DFT results

At the r2SCAN+rVV10 level, V(S)^{0} in Pd1 Pt3 S4 (space group #69) (pure-element reservoirs, 24-atom supercell) (remark: doubtful: it includes the strain energy of another functional's geometry) shows a formation enthalpy of 3.88 eV. At the MACE-MPA-0+D3(BJ) (machine-learned potential) level, V(Cu)^{0} in stannite copper cadmium tin sulfide (space group #121) (pure-element reservoirs, 32-atom supercell) shows a formation enthalpy of 0.60 eV. According to GGA-PBEsol, V(Ti)^{0} in trititanium aluminide (Ti3Al) (space group #194) (in the aluminum-rich limit, using a cell of 24 atoms) has a formation enthalpy of 2.06 eV. At the DFT-LDA level, a neutral P vacancy in In3GaPSb3 (space group Amm2) (32-atom cell, from the pure elements) (remark: doubtful: it includes the strain energy of another functional's geometry) shows a formation enthalpy of 2.38 eV. According to DFT-LDA, V(P)^{0} (next to 3 W) in Cl2 Mo1 P2 W1 (space group #156) (pure-element reservoirs, 24-atom supercell) (remark: doubtful: it includes the strain energy of another functional's geometry) has a formation enthalpy of 2.81 eV. At the rev-vdW-DF2 level, Se(Te)^{0} (site 2 of 3) in Mo1 Se1 Te3 W1 (space group #156) (pure-element reservoirs, 24-atom supercell) shows a formation enthalpy of -0.65 eV. According to GGA-PBEsol, a neutral Sc vacancy in YScFe4 (space group F-43m) (24-atom cell, from the pure elements) has a formation enthalpy of 2.77 eV. At the DFT-LDA level, Zr(i)^{0} in Se4 Ti1 Zr1 (space group #10) (referenced to the elemental phases, 24 atoms per supercell, biaxial ε∥ = +2.4% in (100)) (remark: doubtful: it includes the strain energy of another functional's geometry) shows a formation enthalpy of -2.19 eV. According to rev-vdW-DF2, V(Se)^{0} (6-fold site) in Sb2 Se1 Te2 (space group #1) (pure-element reservoirs, 30-atom supercell) (remark: doubtful: it includes the strain energy of another functional's geometry) has a formation enthalpy of 1.61 eV. According to GGA-PBEsol, V(Cu)^{0} (site 4 of 4) in Ag1 Cu7 O4 (space group #10) (pure-element reservoirs, 24-atom supercell) has a formation enthalpy of 0.80 eV. At the GGA-PBE level, V(W)^{0} in ε-Fe2N-type ditungsten carbide (in the tungsten-rich limit, using a cell of 27 atoms) shows a formation enthalpy of 1.58 eV. At the DFT-LDA level, V(Ge)^{0} (site 2 of 4) in Ge1 Si2 (space group #6) (in the silicon-rich limit, using a cell of 24 atoms) (remark: doubtful: it includes the strain energy of another functional's geometry) shows a formation enthalpy of 3.50 eV. According to PBE+D3(BJ), a neutral Ni vacancy in O1-NiO2 (space group P-3m1) (27-atom cell, Ni-rich) has a formation enthalpy of 6.49 eV. At the GGA-PBEsol level, V(Se)^{0} (site 1 of 2) in S1 Se1 Zn2 (space group #160) (pure-element reservoirs, 32-atom supercell) shows a formation enthalpy of 3.44 eV. At the GGA-PBE level, a neutral P vacancy (site 3 of 5) in In3Al2P5 (space group Cm) (30-atom cell, from the pure elements) shows a formation enthalpy of 4.15 eV. At the PET-OMAD-S+D3(BJ) (machine-learned potential) level, Se(S)^{0} (site 2 of 4) in Mo3 S4 Se4 W1 (space group #156) (pure-element reservoirs, 36-atom supercell) shows a formation enthalpy of 0.65 eV. According to GGA-PBEsol, H(i)^{0} in In1 N3 Sc1 Y1 (space group #44) (pure-element reservoirs, 30-atom supercell) has a formation enthalpy of 1.21 eV. At the GGA-PBEsol level, V(P)^{0} in a sheet of nickel phosphorus trisulfide (NiPS3) (pure-element reservoirs, 30-atom supercell) (remark: doubtful) shows a formation enthalpy of -0.54 eV. At the vdW-DF-cx level, V(O)^{0} (site 1 of 2) in O8 Sc1 Si2 Ta1 (space group #119) (pure-element reservoirs, 36-atom supercell) (remark: doubtful: it includes the strain energy of another functional's geometry) shows a formation enthalpy of 5.69 eV. At the r2SCAN meta-GGA level, a neutral N vacancy (site 2 of 6) in Ga5InN6 (space group P3m1) (48-atom cell, from the pure elements) shows a formation enthalpy of 1.55 eV. According to PET-MAD-S 1.6 (machine-learned potential), V(Nb)^{0} in N3 Nb2 Ta1 (space group #187) (pure-element reservoirs, 24-atom supercell) has a formation enthalpy of 2.97 eV. According to r2SCAN meta-GGA, V(Rb)^{0} in vacancy-ordered double perovskite Rb2WCl6 (pure-element reservoirs, 36-atom supercell) has a formation enthalpy of 3.08 eV. According to GGA-PBE, V(Te)^{0} (site 2 of 2) in a sheet of molybdenum ditelluride (MoTe2) (in the tellurium-rich limit, using a cell of 36 atoms) has a formation enthalpy of 1.74 eV. According to SevenNet-l3i5 (machine-learned potential), V(Sr)^{0} in cubic strontium fluoride (space group #225) (in the fluorine-rich limit, using a cell of 24 atoms) has a formation enthalpy of 1.88 eV.